Calculated properties

* GaCl2(H2O)–NHGa(OH)2(H2O) in an aqueous environment, pre-attack state, target bond denoted by the dash: ωB97M-V/SMD//B3LYP-D4 Ga-N Wiberg bond order (bond to the leaving group) 0.54, partial charge on the central Ga from IAO population analysis 1.06 e, net atomic charge of the leaving N from IAO population analysis -0.95 e, highest occupied molecular orbital (HOMO) energy -10.791 eV, lowest unoccupied molecular orbital (LUMO) energy (state may be diffuse) 0.265 eV
* amorphous In-Ga mixed oxide with a molar In-to-Ga ratio of 1:5, Ga atom (bonded to 4 O at 1.80 to 1.94 Å) (the lower in coupling of 2 such), pristine structure from quench run 5: r2SCAN meta-GGA (remark: such values missed their lab check; a learned potential made the glass) C_Q (e²qQ/h) of ⁷¹Ga 18.5 MHz, quadrupolar asymmetry parameter η_Q 0.27
* Si(110)–SiO2 interface, interstitial H (charge +1; 1.7 Å into the Si from the interface; nearest its centre are H at 0.0 Å, Si at 1.6 Å and Si at 1.6 Å) in a stack: PBEsol on HSE06 geometries (remark: atoms' shifts narrowly missed their lab check; one small model of the interface) initial-state Si 2p binding energy shift due to the defect, for a single atom 3.0 Å from the defect centre 0.44 eV, initial-state Si 2p binding energy shift due to the defect, for a single atom 3.2 Å from the defect centre 0.56 eV, initial-state Si 2p binding energy shift due to the defect, for a single atom 3.3 Å from the defect centre 0.39 eV, mean initial-state Si 2p core-electron binding energy shift (ΔCEBE) induced by the defect on 2 atoms lying 3.4 Å from its centre 0.39 eV, initial-state Si 2p binding energy shift due to the defect, for a single atom 3.5 Å from the defect centre 0.37 eV, initial-state Si 2p binding energy shift due to the defect, for a single atom 3.7 Å from the defect centre 0.56 eV
* Cu in place of one N atom 2.1 Å below the TiN(100) surface: BEEF-vdW on rescaled rev-vdW-DF2 geometries (remark: the same calculation in rev-vdW-DF2 missed its lab check on pure metals; reference state: run without spin, though it may be magnetic) ΔE_seg (this site minus the equivalent site at 4.3 Å depth) 0.08 eV
* Si on C's site near the interface of SiO2 on the polar faces of 4H-SiC (model 3), 0.7 Å into the 4H-SiC from interface 1, the Si face, (0001), of 4H-SiC against SiO2, at a site bonded to 4 Si: HISS (remark: one site in one model; a metastable level in HSE06; the same calculation in HSE06 missed its lab check) Fermi level above the 4H-SiC VBM at which charge states +2 and +1 have equal formation energy 0.49 eV, Fermi level above the 4H-SiC VBM at which charge states +1 and 0 have equal formation energy 0.11 eV
* amorphous Ga-Zn mixed oxide with a molar Ga-to-Zn ratio of 2:1, Ga atom (bonded to 4 O; 2.51 Å from the defect) at interstitial H (charge -1; as a hydroxyl; nearest metals Ga at 2.5 Å, Zn at 2.5 Å, Ga at 2.5 Å, Ga at 2.7 Å and Ga at 2.8 Å): LAK on r2SCAN geometries (remark: such values missed their lab check; a learned potential made the glass; metals trap two of the electrons) C_Q (e²qQ/h) of ⁷¹Ga -9.4 MHz
* reaction SiH3Cl* → SiH2Cl* + H* on Si-terminated IrSi(011) (axes b < a < c) precovered with 2.5 CH2CHCH2 per nm², surface cell area 1.57 nm²: RPBE//rev-vdW-DF2 (remark: the layer rearranges into a higher form than its reference, and a lower one may exist; DFT didn't follow the whole path; the reactant is unbound in this method, so this means little) forward barrier E_a,fwd, referenced to the adsorbed reactant 0.99 eV
* fluorinated α-Al2O3(1-102), F(terminal) 8.2 nm⁻² and F(bridging) 8.2 nm⁻², Cl atom (bonded to Al of the surface) of reacted HfCl4 (split into Cl3Hf (on F) and Cl (on Al)), adsorption density 0.82 nm⁻²: PBEsol ΔSCF on r2SCAN+rVV10 geometries (remark: its lab check passed, but had no case like this; the surface is metastable, as it has a lower form; other products may be lower) Cl 2p3/2 binding energy (referenced to the vacuum level of the adsorbate-free surface, calibrated to one measured line) 207.74 eV
* NH2/H-terminated GaN(10-10) (one NH2 on each surface Ga, one H on each surface N), band of the antisymmetric N-H stretch of hydrogen-bonded NH2 bonded to Ga (one mode per cell) at the reacting site after the step N-H* + SiMe3(NMe2) → N-SiMe3* + HNMe2, cell area 1.0 nm²: rev-vdW-DF2 (remark: not checked against measurements; the product may have lower forms) integrated IR absorption intensity per cell, polarised along the surface normal 3.5 km/mol
* Rh(EtCp)(CO)2 adsorbed on Rh(111) precovered with 10.2 O per nm², surface cell area 1.57 nm²: optB88-vdW//rev-vdW-DF2 (remark: the same calculation in rev-vdW-DF2 missed its lab check on clean surfaces) adsorption energy, with more negative values meaning stronger binding -2.50 eV
* CH3C(CH2)CH2 adspecies on the Al termination of NiAl(100): RPBE//rev-vdW-DF2 (remark: the same calculation in rev-vdW-DF2 missed its lab check) formation energy relative to CH4(g) and H2(g) 3.14 eV
* CH3OH* to CH3* + OH* conversion on an acac-precovered Mo(321) surface (1.8 acac per nm²), 1.67 nm² cell, acac: acetylacetonate: rev-vdW-DF2 (remark: this method missed its lab check on clean surfaces' barriers; the layer has a lower arrangement that the search missed; the program warned about an electronic state) forward barrier E_a,fwd, referenced to the adsorbed reactant 0.84 eV, reverse activation energy relative to the separately adsorbed products 3.06 eV
* cubic Ga3AlP4 in P-43m, #215, interstitial Au atom, alloy with an ordered atomic arrangement: DD-RSH-CAM (remark: a lower state may be missing; a further charge may be stable; this method missed its lab check) highest stable charge state 1 e, minimum stable charge q_min -1 e
* amorphous InGaZnO4 of low density (5.24 g/cm³), random O atom, defect-free: r2SCAN with a full core hole (remark: such values missed their lab check; a learned potential made the glass) photon energy at which the O K-edge absorption cross-section rises to 0.25 Mb (mean of 64 sites, 1 eV broadening, calibrated on the experimental ZnO peak) 532.13 eV, 64-site minimum of the O K-shell photoabsorption threshold E_th (0.25 Mb crossing, 1 eV smearing, calibrated to the experimental ZnO peak position) 531.37 eV, photon energy at which the O K-edge absorption cross-section rises to 0.25 Mb (highest of 64 sites, 1 eV broadening, calibrated on the experimental ZnO peak) 533.25 eV, variability (1 SD) of the O K-edge absorption threshold across 64 sites 0.49 eV, average O K-edge XAS onset for the 6 atoms with 2 Ga and 1 Zn nearest neighbors (σ_abs = 0.25 Mb, 1 eV broadening, calibrated against the measured peak of ZnO) 532.73 eV, onset energy E_onset of the O K absorption edge at 0.25 Mb (average of the 3 sites with a first coordination shell of 3 Ga, 1 eV broadening, calibrated against the measured ZnO peak) 533.04 eV
* reaction Al(CH3CH(CH2)CH3)2(Me-amd)* → Al(CH3CH(CH2)CH3)2* + Me-amd* on Al-terminated Ni2Al3(10-11), Me-amd: N,N'-dimethylacetamidinate: r2SCAN+rVV10//rev-vdW-DF2 (remark: this method puts whole depositions too far uphill) reaction energy with each species adsorbed separately -0.42 eV
* splitting of the germanium model compound Ge(GeH3)(OH)2-GeH3 at the Ge-Ge bond by the OH⁻ anion in water, 4 added explicit waters, c(etchant) = 1 mol/L, along the associative path: ωB97M-V/SMD//B3LYP-D4 (remark: this method missed its lab check) ΔE_elec of the reactant complex vs. separated reactants -58.1 kJ mol⁻¹, electronic energy change from the isolated reactants to the first TS (germanium–oxygen bond formation and hydrogen transfer) -25.8 kJ mol⁻¹, ΔE_el (separated reactants → INT1 adduct) -47.4 kJ mol⁻¹, electronic energy of TS2 (Ge–Ge bond cleavage) relative to separated reactants -15.0 kJ mol⁻¹, electronic energy of IM2 (bond cleaved, new group attached to the centre) with respect to the isolated reactants -26.2 kJ mol⁻¹, ΔE(TS3, H transfer) relative to isolated reactants 10.8 kJ mol⁻¹
* the gas-phase protolysis SiI(CH3)3 + HI → SiI2(CH3)2 + CH4: transition-state theory with Eckart tunneling on r2SCAN-D4//ωB97X-D3(BJ) (remark: the same calculation in ωB97M-V missed its lab check on rates) log10 k at 100 °C (high-pressure limit, k in cm³ molecule⁻¹ s⁻¹) -33.2, log10 k at 200 °C (high-pressure limit, k in cm³ molecule⁻¹ s⁻¹) -29.0, log10 k at 300 °C (high-pressure limit, k in cm³ molecule⁻¹ s⁻¹) -26.3, log10 k at 400 °C (high-pressure limit, k in cm³ molecule⁻¹ s⁻¹) -24.4
* amorphous In-Zn mixed oxide with a molar In-to-Zn ratio of 5:1, In atom (bonded to 5 O; 2.63 Å from the defect) at two interstitial H from a split H2 (charge 0; as one H on metal and a hydroxyl; the metals nearest to either H are In at 1.8 Å, Zn at 2.3 Å, In at 2.6 Å, In at 2.8 Å and In at 3.2 Å): r2SCAN meta-GGA (remark: such values missed their lab check, which had only other elements; a learned potential made the glass) ¹¹⁵In NMR quadrupolar coupling parameter C_Q 214 MHz, quadrupolar asymmetry parameter η_Q 0.24
* wet-chemical Si-H bond oxidation by aqueous H2O2 in a Si(SiH3)3-H cluster representing silicon, one-step oxidation, [etchant] = 1 M, 6 extra explicit H2O: LC-ωPBE-D3(BJ)/SMD//B3LYP-D4 (remark: this method missed its lab check; the change with temperature is unreliable) log10(k_Eyring/s⁻¹) per bond at 80 °C with 1 mol/L etchant -13.4
* SiHCl3* → SiHCl2* + Cl* step on a CoSi(100) slab with Co/Si termination and 3.2 Me-amd per nm² already adsorbed, 1.56 nm² cell, Me-amd: N,N'-dimethylacetamidinate: harmonic transition-state theory on optB88-vdW//rev-vdW-DF2 (remark: the same calculation in rev-vdW-DF2 missed its lab check on clean surfaces' barriers; the layer rearranges into a lower form than its reference; the layer has a lower arrangement that the search missed; the barrier may be too low, as DFT didn't follow the whole path) log₁₀(k_−1/s⁻¹), reverse step, per site with θ = 1 for each reacting adsorbate, T = 300 °C 5.4
* a-Al2O3/a-InGa3Zn2O8 stack, Al atom (bonded to 5 O at 1.80 to 1.90 Å; bonded to the added O; 2.7 Å into the amorphous Al2O3 from the interface) at interstitial O (charge -2; 2.8 Å into the amorphous Al2O3 from the interface) in a stack: HSE06 hybrid DFT (remark: one small model of the interface; includes a wider rearrangement of the stack) IAO partial charge on Al in the ground state 1.29 e
* Cl loss from MoCl4* to give MoCl3* and Cl* on the Si-terminated (112) facet of tetragonal-phase MoSi2 already covered by 8.1 Cl adatoms per nm², surface cell area 1.24 nm²: harmonic transition-state theory on optB88-vdW//rev-vdW-DF2 (remark: the same calculation in rev-vdW-DF2 missed its lab check on clean surfaces' barriers; the surface itself rearranges; the layer has a lower arrangement that the search missed; may include a further rebuilding of the surface; no saddle, and the path may rise further; may be too fast, as any rise to the separated fragments isn't counted) log10 k_fwd (s⁻¹) at 200 °C -11.4, log10 k_fwd (s⁻¹) at 300 °C -7.8, log10 k_fwd (s⁻¹) at 400 °C -5.2
* bare (0001)-oriented ruthenium surface, C atom (bonded to O and Cr; one of 3 alike) of intact adsorbed Cr(CO)6, adsorption density 0.99 nm⁻²: r2SCAN ΔSCF on r2SCAN+rVV10 geometries (remark: not checked against measurements; at best metastable, as a reacted form is lower) C 1s CLS with the bare substrate's work function added, vs. gaseous Cr(CO)6 (C site bonded to O and Cr) -2.43 eV, initial-state part of the C 1s shift (relative to C bonded to O and Cr in gaseous Cr(CO)6, after adding the adsorbate-free surface's work function) 0.11 eV, final-state (screening) part of the C 1s shift (relative to C bonded to O and Cr in gaseous Cr(CO)6, after adding the adsorbate-free surface's work function) -2.54 eV
* C on Ga's site with added H near the interface of Al2O3 on GaN(0001), interface 1 (Al2O3 on Ga-polar GaN(0001)), 1.3 Å into the GaN: TASK (remark: one site in one model; one charge is only metastable; the same calculation in HSE06 missed its lab check) thermodynamic charge transition level ε(0/-1) referenced to the GaN valence band maximum 3.29 eV
* gas-phase proton-transfer reaction TaCl3I2 + HI → TaCl2I3 + HCl: ωB97X-D3(BJ) length of the reacting Ta–Cl bond in the first reactant 2.27 Å, Mayer bond order of the reacting Ta-Cl bond in the first reactant 1.21, net charge on the Ta atom in reactant 1 by Hirshfeld partitioning 0.48 e, d(H–I) of the reacting bond in the second reactant 1.61 Å, Mayer bond order of the reacting H-I bond in the second reactant 0.99
* cubic Ga7AlAs8 in F-43m, #216, Ti substituting for Ga, ordered alloy, 24g site, 4 As nearest neighbours at a mean 2.46 Å, under the growth conditions most favourable to the defect, Δμ_Ti = -2.13 eV, Δμ_Ga = -0.9 eV: r2SCAN with HSE06 band edges (remark: not checked against measurements) formation energy E_f of the defect with charge +1 for a Fermi level at the top of the valence band 1.09 eV, formation energy E_f of the defect with charge 0 for a Fermi level at the top of the valence band 1.69 eV, formation energy E_f of the defect with charge -1 for a Fermi level at the top of the valence band 2.96 eV, E_form (E_F at midgap) 1.69 eV
* HfSiO4 in I41/amd, vacancy of Hf next to a vacancy of O, charge 0, atom: Hf with 7 O at 1.97 to 2.22 Å, 3.7 Å from the defect: HSE06 ΔSCF on r2SCAN geometries (remark: such values missed their lab check, which had only other elements; the frozen core may make Hf's shifts 10 to 20% too large) Hf 4f core-electron binding energy shift (ΔCEBE) relative to the pristine lattice -0.34 eV
* cubic InAl3As4 in P-43m, #215, C substituting for Al, alloy with an ordered atomic arrangement: r2SCAN meta-GGA Bader charge of the C atom in charge state +1 -0.80 e, Bader charge of the C atom in charge state 0 -0.67 e, Bader charge of the C atom in charge state -1 -0.55 e, Bader charge of the C atom in charge state -2 -1.15 e
* 4H-SiC in P63mc, Ti on Si's site next to interstitial O, 4H polytype, charge -1, spin 1/2, on the quasi-cubic site of Si, about Cs symmetry: PBEsol on HSE06 geometries (remark: this charge is never the stable one; sensitive to the k-mesh) spin population summed over all C atoms 0.24 electrons, spin population summed over all O atoms 0.01 electrons, spin population summed over all Si atoms 0.45 electrons, spin population summed over all Ti atoms 0.31 electrons
* rupture of the Si–N linkage of Si(NH2)2(OH)–NH2 (a molecular model of silicon nitride) on reaction with the F⁻ ion in water, 3 added explicit waters, c(etchant) = 1 mol/L, along the associative path: ωB97M-V/SMD//B3LYP-D4 (remark: this method missed its lab check) ΔG(separated reactants → adduct Int4) at 25 °C 31.5 kJ mol⁻¹, Gibbs free energy at 25 °C of adduct intermediate Int5 referenced to the infinitely separated reactants 31.9 kJ mol⁻¹
* monoclinic gallium(III) oxide, Fe substituting for Ga complexed with In substituting for Ga, charge +1, spin 2, on the Ga site with 6 O at a mean 2.00 Å and the Ga site with 6 O at a mean 2.00 Å, about C1 symmetry, nucleus: Ga with 4 O at 1.82 to 1.89 Å, 3.39 Å from the atom with the most spin: r2SCAN on HSE06 geometries (remark: the ground state is unsure; the isotropic part lacks core polarization; in a test radical the isotropic part was over 25% off the all-electron value) A_iso(⁶⁹Ga) 8.12 MHz, b(⁶⁹Ga) (axial hf term, A∥ = a + 2b) 0.99 MHz
* single oxygen vacancy with an added NH unit near the amorphous SiO2/amorphous InGaZnO4 heterointerface, 1.6 Å deep in a-SiO2, measured from interface 1: HSE06 hybrid DFT (remark: one site in one model; the passivant doesn't stay bonded at the defect) M_tot (spin) for charge state +1 1 μ_B, Hirshfeld spin on the main spin-bearing atom, N, q = +1 0.71 μ_B